DFT-r2SCAN predicts that a (11-20)-oriented Al4Co3 surface (R3m) (5.4 Å film) has a density of states within about 0.2 eV of the Fermi level of 0.465 states/eV per atom, a spin polarisation near the Fermi level of -19.68 % and a largest spin moment on one atom of 1.938 μB.